Calculated properties

- InGeSe3 (P-31m): r2SCAN+rVV10 rigidity modulus 18 GPa, tensile modulus 45 GPa
- Si3C2 (I41/amd): r2SCAN+rVV10 rigidity modulus 113 GPa, tensile modulus 283 GPa
- Sc3TiB8 (scandium titanium boride) (Cmmm): DFT (r2SCAN) rigidity modulus 177 GPa, tensile modulus 408 GPa
- Hf2Ta2C2AsP (P-6m2): DFT-PBEsol rigidity modulus 149 GPa, tensile modulus 364 GPa
- K2BaBi2 (R-3m): r2SCAN+rVV10 rigidity modulus 13 GPa, tensile modulus 33 GPa
- ReRuOs intermetallic (Cmcm): DFT (r2SCAN) rigidity modulus 239 GPa, tensile modulus 596 GPa
- BaAg2GeS4 (I222): DFT (r2SCAN) rigidity modulus 18 GPa, tensile modulus 47 GPa
- TlLa2NbW2O12 (C2/c): DFT (r2SCAN) rigidity modulus 29 GPa, tensile modulus 78 GPa
- BaPd2Ge2 (barium palladium germanide) (I4/mmm): DFT (r2SCAN) rigidity modulus 23 GPa, tensile modulus 59 GPa
- GaGeNbO6 (I-4): DFT (r2SCAN) rigidity modulus 105 GPa, tensile modulus 269 GPa
- Fe3NiP10Se2 (P-1): DFT-PBEsol rigidity modulus 115 GPa, tensile modulus 276 GPa
- FeNiGe2P6 (C2): DFT (r2SCAN) rigidity modulus 80 GPa, tensile modulus 197 GPa
- SnGeS2 (P21/m): r2SCAN+rVV10 rigidity modulus 22 GPa, tensile modulus 53 GPa
- Cu5O2(PO4)2 (P-1): r2SCAN+U rigidity modulus 44 GPa, tensile modulus 111 GPa
- Li4CdGa2 (R-3m): DFT (r2SCAN) rigidity modulus 32.6 GPa, tensile modulus 77.2 GPa
- Sc3Ti5N8 (scandium titanium nitride) (R-3m): DFT (r2SCAN) rigidity modulus 193 GPa, tensile modulus 466 GPa